Simulation summary

Calculations on Ti3SnO8 (P2) with a fit to the RPA's screening (on r2SCAN's bands) yield an inverse range of the screening of 1.45 Å⁻¹.
Calculations on AsInSeZn (R3m) with a fit to the RPA's screening (on r2SCAN's bands) yield an inverse range of the screening of 1.18 Å⁻¹.
With a fit to the RPA's screening (on r2SCAN's bands), we obtain for gallium orthoniobate (GaNbO4) (C2/m) an inverse range of the screening of 1.39 Å⁻¹.
Calculations on Ga4La2O9 (Pbam) with a fit to the RPA's screening (on r2SCAN's bands) yield an inverse range of the screening of 1.40 Å⁻¹.